one Cu atom on a free-standing graphene membrane with a N-substituted one-ring nanopore (6 C atoms missing, 6 rim atoms replaced by N) by rev-vdW-DF2 on r2SCAN+rVV10 geometries (remark: the same calculation in r2SCAN+rVV10 missed its lab check) -> binding energy at the most stable site, relative to the free atom (positive = bound) 3.36 eV, energy at the global minimum site vs. adatom on the pristine sheet -2.98 eV
one Nb atom on free-standing monolayer h-BN with a four-atom hole (one B and its three neighbours) by RPBE on r2SCAN+rVV10 geometries (remark: the same calculation in r2SCAN+rVV10 missed its lab check) -> binding energy at the most stable site, relative to the free atom (positive = bound) 2.30 eV, energy at the global minimum site vs. adatom on the pristine sheet -1.83 eV
Ir (Fm-3m, #225), H_i-O_Ir defect pair (O off-center), 108-site supercell, 2.06 Å apart, sharing no host neighbours, H beside 3 Ir, O beside 3 Ir by DFT (r2SCAN) (remark: not checked against measurements; may include binding to the vacancy beside O) -> binding energy of the complex (positive if association is favoured) 0.972 eV
Cu (Fm-3m, #225), substitutional-interstitial Mo-N pair (Mo on the Cu site), 108-site supercell, 1.84 Å apart, sharing 4 host neighbours, N beside 5 Cu by PBEsol on rescaled r2SCAN geometries (remark: not checked against measurements) -> binding energy of the complex (positive if association is favoured) 1.342 eV
NiSi (Pnma, #62), aluminum–oxygen pair, where aluminum replaces silicon and oxygen is displaced from the center of a vacant nickel site,, MnP type structure, 96-site supercell, 3.64 Å apart, on lattice sites 4.09 Å apart, sharing no host neighbours, O beside 3 Si by DFT (r2SCAN) (remark: not checked against measurements; may include binding to the vacancy beside O) -> binding energy of the complex (positive if association is favoured) 0.003 eV
1H-NbS<sub>2</sub> monolayer, free-standing, with one top-side S point vacancy and one Rh atom by rev-vdW-DF2 (remark: the same calculation in r2SCAN+rVV10 missed its lab check) -> binding energy at the most stable site, relative to the free atom (positive = bound) 5.41 eV, E<sub>TS</sub> (through-sheet penetration, free atom = 0) -3.77 eV, energy change on moving one Rh atom from the bulk to its most stable site 0.70 eV, E<sub>TS</sub> for penetration vs. bulk Rh 2.34 eV, energy at the global minimum site vs. adatom on the pristine sheet -0.51 eV, energy at the top of the pass-through path measured from the adatom state on the pristine monolayer 1.13 eV
single Co adatom on a free-standing pristine 1T-TiS<sub>2</sub> monolayer by r2SCAN+rVV10 (remark: this method missed its lab check) -> binding energy at the most stable site, relative to the free atom (positive = bound) 4.22 eV, E<sub>TS</sub> (through-sheet penetration, free atom = 0) -2.19 eV, energy change on moving one Co atom from the bulk to its most stable site 0.67 eV, E<sub>TS</sub> for penetration vs. bulk Co 2.71 eV
single Re atom on bicrystalline freestanding monolayer h-BN, 21.8° tilt boundary, 5-7 ring structure with B-B bonds by r2SCAN+rVV10 (remark: this method missed its lab check; a second code binds it more weakly) -> binding energy at the most stable site, relative to the free atom (positive = bound) 1.33 eV, E<sub>TS</sub> (through-sheet penetration, free atom = 0) 0.62 eV